DFT results

Task: estimate the rev-vdW-DF2 result for MoO2Cl2 on clean Rh(111) (adsorbed without dissociation, 1.01/nm²) (remark: at best metastable, as a reacted form is lower in r2SCAN+rVV10).
Answer: shortest bond length between an Mo atom of the adsorbate and an Rh atom of the surface 2.66 Å

Q: What does r2SCAN+rVV10 give for aluminum-doped HfO2 in the polar Pca2_1 phase, Al on 6.25% of cation sites with compensating V_O on 1.56% of O sites ((001) film, -3% biaxial strain, Hf30Al2O63 SQS cell, homogeneous polarization switching with polar and spacer layers interchanged) (remark: this method missed its lab check; real films switch at far lower fields)?
A: The forward intrinsic coercive field (maximum-slope estimate from the switching path) is 13.2 MV/cm and the theoretical intrinsic coercivity from the steepest slope of the polarization-reversal path, backward is 10.7 MV/cm.

Q: What does PBE0-D3(BJ)/SMD//B3LYP-D4 with no outer waters give for the aqueous conversion of [Cu(C2H3N3)(H2O)5]²⁺ (octahedral, doublet, ligand bound by 1 ring N, protonated at ring N) to [Cu(C2H3N3)(H2O)3]²⁺ (square planar, doublet, ligand bound by 1 ring N, protonated at ring N) (balanced by liquid water; ligand, in any protonation state: 1,2,4-triazole) (remark: not checked against measurements)?
A: The standard Gibbs free energy change at 25 °C is 18.6 kJ/mol.

Q: What does HSE06 hybrid DFT give for Mo_Hf in monoclinic HfO2 (μ_tot(q = +2) = 0 μB, μ_tot(q = +1) = 1 μB) (remark: such values missed their lab check)?
A: The E_rel (q = +2, from the q = +1 geometry) is 0.90 eV, the HR factor, q = +2, starting at the q = +1 geometry is 18, the energy of the effective phonon mode at charge +2, 1D configuration coordinate for the +2/+1 transition is 42 meV, the E_rel (q = +1, from the q = +2 geometry) is 0.97 eV, the HR factor, q = +1, starting at the q = +2 geometry is 20 and the energy of the effective phonon mode at charge +1, 1D configuration coordinate for the +2/+1 transition is 42 meV.

Task: estimate the r2SCAN+rVV10 result for the reaction Si-Si + NH3 → Si-NH2 + H-Si of one molecule with one Si-Si bond in a-SiOₓ (x = 1.5, Si44O66 model) (attack on Si bonded to 3 O and 1 Si at one representative 2.33 Å bond, displacing Si bonded to 1 O and 3 Si at 104°, 108° and 114° to the breaking bond) (remark: barely checked against measurements; the glass is a bond-switching model; other bonds change too; probably about 0.2 eV too low, to judge by coupled cluster on molecules; the highest of 2 saddles).
Answer: reaction barrier measured from the free molecule and the empty glass 2.41 eV

Q: What does HSE06 + Boltzmann transport with a constant mean free path give for AuBe5 (space group F-43m) (after r2SCAN structural relaxation) (remark: the same calculation in r2SCAN missed its lab check)?
A: The apparent carrier concentration from the magnitude of the mean Hall coefficient at 295 K is 4.35 ×10²² cm⁻³ and the Hall-effect mobility at 295 K per nm of carrier mean free path is 1.07 cm²/Vs.

Task: estimate the B2GP-PLYP-D3(BJ)//ωB97X-D3(BJ) result for the gas-phase ion-pair formation e⁻ + MoO2Cl(NEtMe) → MoOCl(NEtMe)⁺ + O⁻ + e⁻ (remark: not checked against measurements; spin-contaminated).
Answer: thermochemical threshold at 0 K 12.88 eV

Q: What does transition-state theory on HSE06-D3(BJ)//r2SCAN+rVV10 give for the reaction MoF6 → MoF5* + F* at a full inhibitor layer of ethanol (bound by EtOH + OH* → C2H5O* + H2O; 3.4 per nm²), less one molecule per cell, on a-SiO2 with a surface OH coverage of 4.1 per nm² (1.45 nm² supercell, gas pressure 10 Pa) (remark: not checked against measurements; one patch of a glass that a learned potential made; the slab has a lower form; with estimated vibrations)?
A: The log10 of the first-order rate constant for reaction of the adsorbed species, in s⁻¹, at 400 °C is 3.2.

Task: estimate the r2SCAN+rVV10 result for the reaction Si-OH + HCl → Si-Cl + H2O of one molecule with one Si-OH bond in SiO2 (amorphous, Si:OH = 6:1, model formula Si36O75H6) (at one 1.61 Å bond picked for a low transition state, with the attacked Si bonded to 4 O, and the leaving O to 1 H and 1 Si at an angle of 125° to the bond, at the transition state) (remark: the glass is a bond-switching model; the highest of 2 saddles).
Answer: imaginary frequency ν‡ with the rest of the glass network frozen 133 cm^-1, r(Si_attacked–O_leaving) 1.73 Å, Si(attacked)–Cl(molecule) distance 2.68 Å, interatomic distance between the reacting molecule's Cl and the migrating H 1.93 Å and distance between the leaving O and the transferred H 1.02 Å

Q: What does HSE06-D3(BJ)//r2SCAN+rVV10 with a CCSD(T) cluster correction give for the etch step (*Si)2(*SiF)Si• + HBr(g) → (*Si)2(*SiF)SiBr + H(g) (the dangling bond taking Br from HBr) on Si(100) 2×1 with both atoms of every dimer bearing one F (A = 1.18 nm² per surface cell) (remark: this method missed its lab check on barriers; semilocal DFT tends to lower or remove radicals' barriers)?
A: The activation energy from the adsorbed state is 0.83 eV, the energy of the TS referenced to the separated reactants is 0.54 eV, the activation energy of the reverse reaction, measured from the adsorbed products is 0.25 eV and the Ea,overall (largest rise from any state to a later one, incl. desorption) is 0.83 eV.

Task: estimate the RPBE on rescaled PBEsol geometries result for a (301)-oriented TiN surface (space group Fm-3m) (vicinal to (100), no surface reconstruction) (remark: not checked against measurements).
Answer: workfunction 2.80 eV
In experiments on TiN (Fm-3m), the work function is 3.74 eV.

Q: What does DD-RSH-CAM give for Ru_Y in cubic Y2O3 (space group Ia-3) (Wyckoff 8a site, 6-fold coordinated by O, mean neighbour distance 2.28 Å) (remark: less sure for a partly filled d or f shell; the carriers may be the host's own; a charge may not be stable; the host's gap may be too wide)?
A: The (-2/-1) level relative to the valence band maximum is 5.81 eV, the (-2/-1) level's depth below the conduction band minimum is 1.27 eV, the (-3/-2) level relative to the valence band maximum is 6.56 eV and the (-3/-2) level's depth below the conduction band minimum is 0.52 eV.

Task: estimate the ωB97X-D3(BJ) result for gaseous cyclohexene.
Answer: C-C bond length (min.) 1.337 Å, length of the longest carbon–carbon bond 1.532 Å, shortest carbon–hydrogen bond length 1.097 Å and longest C–H bond length 1.107 Å

Task: estimate the PBEsol ΔSCF on HSE06 geometries result for a Hf atom (bonded to 7 O at 2.04 to 2.23 Å; 6.3 Å into the orthorhombic HfO2 from the interface) in a stack of orthorhombic HfO2(100) film on an amorphous SiO2 substrate (remark: atoms' shifts narrowly missed their lab check; one small model of the interface; the frozen core made Hf's shifts 21% too large in test molecules).
Answer: Hf 4f core-level shift relative to the mean binding energy inside orthorhombic HfO2 -0.01 eV, initial-state part of the Hf 4f shift (relative to the mean line inside the orthorhombic HfO2) 0.00 eV and final-state (screening) part of the Hf 4f shift (relative to the mean line inside the orthorhombic HfO2) -0.01 eV

Task: estimate the r2SCAN+rVV10 result for wurtzite AlN with B on 12.5% of the cation sites and Y on 12.5% of the cation sites (stress-free, one quasi-random Al36B6Y6N48 cell).
Answer: mean Z* of Al normal to the c axis 2.59 e, average Born effective charge of Al along the c axis 2.72 e, mean Z* of Y normal to the c axis 3.33 e, average Born effective charge of Y along the c axis 3.40 e, mean Z* of B normal to the c axis 2.23 e and average Born effective charge of B along the c axis 2.44 e

Task: estimate the r2SCAN+rVV10 result for a free-standing (010) film of 6 cation layers cut from monoclinic (P21/c) ZrO2 (with 2 × (O replaced by 2 F) on each face per 27 Å² cell) (remark: not checked against measurements).
Answer: mean metal–ligand bond distance ⟨d⟩ in metal layer 1 numbered from the surface and averaged over the two faces 2.093 Å, mean metal–ligand bond distance ⟨d⟩ in metal layer 2 numbered from the surface and averaged over the two faces 2.143 Å and mean metal–ligand bond distance ⟨d⟩ in metal layer 3 numbered from the surface and averaged over the two faces 2.142 Å